Computed values

Within rVV10, MoTaS2Se2 [P-6m2, #187] is found to have a formation energy of -0.88 eV per atom.
ordered Mg0.5Hg0.5Te [I-42d, #122] was studied in PET-OMat-S (machine-learned potential), where its formation energy equals -0.51 eV per atom.
orthorhombic CsPbBr3 was studied in r²SCAN+rVV10+SOC, where its formation energy equals -1.63 eV per atom.
Cd2InPN4 [Pmn21, #31] was studied in PET-OMat-S (machine-learned potential), where its formation energy equals -0.10 eV per atom.
WPt3 [I4/mmm, #139] was studied in r²SCAN, where its formation energy equals -0.25 eV per atom.
Within r²SCAN+SOC, Hf4GaAlN2 [P-6m2, #187] is found to have a formation energy of -1.19 eV per atom.
Within r²SCAN, Al6N5P [P31m, #157] is found to have a formation energy of -1.35 eV per atom.
Within MACE-MPA-0 (machine-learned potential), Sr2Cu [Fm-3m, #225] is found to have a formation energy of 0.06 eV per atom.
Within PET-OMAD-S (machine-learned potential), AlB3P3As [Pm, #6] is found to have a formation energy of -0.17 eV per atom.
Sc2InAlN4 [P4mm] was studied in LDA, where its formation energy equals -1.45 eV per atom.
ZnTl2Cl2 [I4/mmm, #139] was studied in r²SCAN, where its formation energy equals -0.62 eV per atom.
MgRhCuGa [F-43m, #216] was studied in r²SCAN+SOC, where its formation energy equals -0.39 eV per atom.
Hg2Mg2STe2Se [Amm2, #38] was studied in MS0, where its formation energy equals -0.69 eV per atom.
Within r²SCAN-L, MoRuCu [I4mm, #107] is found to have a formation energy of 0.15 eV per atom.
Within PET-OMAD-S (machine-learned potential), Pb3Zn2S5 [C2/m, #12] is found to have a formation energy of -0.50 eV per atom.
Within HSE06, Mg2V2O7 [C2/m] is found to have a formation energy of -2.63 eV per atom. In experiments on Mg2V2O7 (phase not stated), the formation enthalpy is -2842.2 kJ/mol (298 K).